First-principles data

Q: What does r2SCAN meta-GGA give for an H atom (of a hydroxyl; nearest O at 0.991 and 1.72 Å; its O has Ga at 1.96 Å (which has 5 O), In at 2.25 Å (6 O), In at 2.43 Å (5 O)) at interstitial H (charge -1; as a hydroxyl; nearest metals Ga at 2.3 Å, In at 2.4 Å, In at 2.6 Å, Zn at 2.7 Å and In at 2.9 Å) in In-Ga-Zn oxide (amorphous, 2:1:2 metal atomic ratio) (remark: such values missed their lab check, which had only other elements; a learned potential made the glass; metals trap two of the electrons, and in HSE06 such forms are almost never as stable as charge +1)?
A: The ²H quadrupole coupling constant C_Q is 0.211 MHz and the asymmetry parameter η of the electric field gradient tensor is 0.11.

Task: estimate the TASK on r2SCAN geometries result for In-substituted Si3Ge (P-4m2, 4.17% of the Si sublattice, dopant concentration 1.5×10²¹ cm⁻³) (ordered alloy, periodic array of neutral dopants, site beside 2 Si and 2 Ge, at the undoped r2SCAN lattice, site symmetry mm2, no spin-orbit coupling) (remark: not checked against measurements; another form is close in energy, and other methods may prefer it).
Answer: ΔE_V on doping (host-core aligned) 0.304 eV, Bloch spectral weight of the VB edge 85 %, indium character of the valence band edge 8.8 %, CBM energy of the doped crystal relative to the pristine CBM, after alignment at the host cores 0.093 eV, unfolded weight at the conduction band edge E_c 97 % and In character at the bottom of the conduction band 2.3 %

Q: What does LAK on r2SCAN geometries give for an O atom (bonded to 3 In and 1 Zn; 3.16 Å from the defect) at an O vacancy holding one H (charge +1; as H on metal; the missing O was bonded to 1 In and 2 Ga; nearest metals Ga at 1.8 Å, In at 2.0 Å, Ga at 2.7 Å, Zn at 3.2 Å and In at 3.3 Å) in amorphous In-Ga-Zn oxide (In:Ga:Zn = 2:1:1) (remark: such values missed their lab check; a learned potential made the glass)?
A: The oxygen-17 quadrupolar coupling C_Q is 2.44 MHz.

Q: What does HSE06 hybrid DFT give for interstitial H near the interface of amorphous Al2O3 on β-Ga2O3(-201) (depth of 1.1 Å in amorphous Al2O3 from interface 2, 1 O neighbor(s) in charge state +1, 1 Ga neighbor(s) in charge state -1) (remark: one site in one model; the H stays a proton, with its electrons on the stack's own atoms; this method missed its lab check)?
A: The effective correlation energy U_eff at charge state 0 is -2.70 eV.

Task: estimate the ωB97M-V//ωB97X-D3(BJ) result for gaseous CF3CF2CF (remark: not checked against measurements).
Answer: IP_ad (cation rearranges during geometry optimization) 9.08 eV

Task: estimate the HSE06 on r2SCAN+rVV10 geometries result for a rocksalt (RS) Al0.67Sc0.33N supercell with 12.5 substitutional Ca atoms per 100 cation sites and 4.17 compensating vacancies per 100 N sites (zero pressure, one Al26Sc16Ca6N46 SQS) (remark: this method missed its lab check).
Answer: calculated bandgap (counting any defect levels) 2.2 eV

Task: estimate the RPBE + defect scattering theory result for interstitial Cl in Ru2Si in Pnma (remark: not checked against measurements; a host atom left its site as it relaxed).
Answer: Δρ_0,avg/c in the dilute limit 52.9 μΩ cm per at.%

Q: What does r2SCAN+rVV10//rev-vdW-DF2 give for the reaction NCHO* + O* → NCO* + OH* on Cu(111) (remark: not checked against measurements)?
A: The reaction energy E_rxn, non-interacting separate adsorbates is -1.02 eV.

Task: estimate the PBE0-D3(BJ) result for the gas-phase reaction TaO(NMe2)3 → TaO(NMe2)2 + NMe2 (remark: not checked against measurements).
Answer: bond dissociation enthalpy, ΔH_298 367.5 kJ/mol and molar reaction entropy Δ_rS_m at 298 K and 1 bar 196 J/(mol K)

Q: What does r2SCAN-D4/SMD//B3LYP-D4 give for the Si-N bond-breaking reaction in wet etching of silicon nitride by aqueous HF plus H3O⁺ (cluster model Si(NH2)3-N(SiH3)2) (associative route in 1 M pre-associated etchant with 3 extra explicit solvent waters) (remark: this method missed its lab check; the change with temperature is unreliable; probably overstates the barrier, as another protonated group would leave first; ωB97M-V's Si-N barriers are far below those from measured etch rates)?
A: The log10 of the reaction rate per bond in 1/s from the Eyring equation at 80 °C with the preassociated etchant complex at 1 M is 1.6.

Task: estimate the DFT (PBEsol) result for the band of the bend of OH bonded to two Hf (mixed with the skeletal bend at OH bonded to two Hf; antisymmetric Hf-O stretch of OH bonded to two Hf; the 5th highest in wavenumber of 5 such; one mode per cell) at the reacting site after the step O-H* + HfCl4 → O-HfCl3* + HCl on OH-terminated monoclinic HfO2(001) (7.6 bridging OH nm⁻²) (1.1 nm² surface cell) (remark: not checked against measurements; the product may have lower forms; less sure, as it couples to atoms that were held; rough, from few k-points).
Answer: total in-plane IR intensity per cell (both components added) 130 km/mol

Task: estimate the ωB97M-V//ωB97X-D3(BJ) result for the gas-phase dissociation PtHMe3⁻ → PtMe3 + H⁻ (remark: not checked against measurements).
Answer: 0 K dissociation energy 3.18 eV